With SCAN, we obtain for Zr2Ag3PdSn2 in Pn-3m a mean density of states in a window of roughly ±0.4 eV centred on EF of 0.431 states/eV per atom.

With GGA-PBEsol, we obtain for a substitutional Mn impurity at the Nb site (Mn_Nb) in Hf2NbWC4 in P-1 (sublattice concentration 1/4) a mean density of states in a window of roughly ±0.4 eV centred on EF of 0.326 states/eV per atom, a spin polarization near the Fermi level of -1.80 %, a net magnetic moment of the simulation cell (spin only) of 2.31 Bohr magnetons and a largest atomic spin magnetic moment of 2.238 Bohr magnetons.

With HSE, we obtain for MoNi5(10-10) surface in P-62m (film thickness 15.1 Å) (remark: doubtful: it includes the strain energy of another functional's geometry) a surface formation energy of 2.4 J m-2.

Calculations on a substitutional Sb impurity at the Se site (Sb_Se) (next to 3 Ta) in a sheet of TaMoSe4 (sublattice concentration 1/24) with GGA-PBEsol yield a ΔE_sub of 2.2 eV.

Calculations on SrInSn4 in Immm with GGA-PBEsol yield a lowest zone-centre optic mode frequency (negative when imaginary) of 47.69 cm-1.

Calculations on a neutral Cu vacancy defect (Vac_Cu) (next to 2 Ag, 5 Al and 5 Cu) in AgCu2Al5 in Cm (24 atoms/cell) with r²SCAN yield a mean density of states in a window of roughly ±0.4 eV centred on EF of 0.287 states/eV per atom.

Calculations on a substitutional La impurity at the Y site (La_Y) in Y2MnS4 in I41/amd (sublattice concentration 1/8) with mBEEF yield a calculated max. energy gap near EF of 1.671 eV and a calculated energy gap between occupied and unoccupied states of 1.671 eV.

With r²SCAN+SOC, we obtain for Sc3SiTe2 in C2/m a mean density of states in a window of roughly ±0.4 eV centred on EF of 0.407 states/eV per atom.

With HSE, we obtain for La2Ni2Ga in Cmmm (remark: doubtful: it includes the strain energy of another functional's geometry) a formation energy per atom of -0.5 eV atom⁻¹.

With HSE, we obtain for a neutral native Se interstitial (Se_i) in Cd4SSe3 in Amm2 (32 atoms/cell) a calculated max. energy gap near EF of 1.475 eV and a calculated energy gap between occupied and unoccupied states of 1.475 eV.

With r²SCAN, we obtain for neutral O at an interstitial site (O_i) in CdZnSnSe4 in I-4 (35 atoms/cell) a maximum displacement of a host atom from its unrelaxed position of 0.456 Å.

With r²SCAN+rVV10, we obtain for neutral Cu at an interstitial site (Cu_i) in Mn2GeI6 in P-31m (27 atoms/cell) (remark: not the ground state) a net magnetic moment of the simulation cell (spin only) of 29 Bohr magnetons and a largest atomic spin magnetic moment of 4.611 Bohr magnetons.